With DFT-r2SCAN, we obtain for Sc on Mg's site in MgZn3Se4 (P-43m) (an ordered alloy) a shortest Sc–Se separation, defect charge +1 of 2.59 Å, a magnitude of the Sc displacement from its lattice site for defect charge +1 of 0.01 Å, a shortest Sc–Se separation, defect charge 0 of 2.63 Å and a magnitude of the Sc displacement from its lattice site for defect charge 0 of 0.01 Å.
Calculations on Sc on Ge's site in α-GeSe (Pnma) with DFT-HSE06 yield a shortest Sc–Se separation, defect charge +1 of 2.67 Å, a magnitude of the Sc displacement from its lattice site for defect charge +1 of 0.41 Å, a shortest Sc–Se separation, defect charge 0 of 2.68 Å, a magnitude of the Sc displacement from its lattice site for defect charge 0 of 0.44 Å, a shortest Sc–Se separation, defect charge -1 of 2.61 Å and a magnitude of the Sc displacement from its lattice site for defect charge -1 of 0.60 Å.